{"formula": "tetragonal Ti₄NiSi", "sg": "P4/mcc", "xc": "r2SCAN", "V/N [Å³/atom]": 15.2}
{"formula": "triclinic Fe₂Nb₄O₁₃", "sg": "P-1", "xc": "r2SCAN+U+rVV10", "computed energy gap [eV]": 2.65}
{"formula": "triclinic V₃PdSb₃", "sg": "P-1", "xc": "r2SCAN+rVV10", "V/N [Å³/atom]": 19.1}
{"formula": "SrZnSb3", "sg": "C2/m", "xc": "r2SCAN", "V/N [Å³/atom]": 29.9}
{"formula": "orthorhombic YThCrCoSi₄", "sg": "Pmmn", "case": "(103) facet", "xc": "r2SCAN", "work function φ [eV]": 3.56}
{"formula": "orthorhombic BO", "sg": "Pnnm", "case": "(130) facet", "xc": "r2SCAN+rVV10", "surface energy γ [J m⁻²]": 0.29}
{"formula": "tetragonal Sc₂Ir₅SiB₂", "sg": "P4/mbm", "xc": "r2SCAN", "net spin moment [μB per atom]": 0.00}
{"formula": "rhombohedral CsMgH₃", "sg": "R-3m", "xc": "r2SCAN", "enthalpy of formation [eV per atom]": -0.34}